DFT results

CrRh₄CuAl₂ [P4/mmm] was studied in r²SCAN (remark: metallic, and in good metals electrons carry most of the heat), where its Pugh's ratio B/G equals 2.20, its speed of sound (longitudinal) equals 6.10 km s⁻¹, its vt equals 3.24 km s⁻¹, its average sound velocity equals 3.62 km s⁻¹, its Debye temperature TD equals 457 K and its κph,min equals 1.3 W/(m K). AgHgI2 [P-1] was studied in r2SCAN+rVV10, where its Pugh's ratio B/G equals 2.92, its speed of sound (longitudinal) equals 1.90 km s⁻¹, its vt equals 0.92 km s⁻¹, its average sound velocity equals 1.04 km s⁻¹, its Debye temperature TD equals 95 K and its κph,min equals 0.20 W/(m K).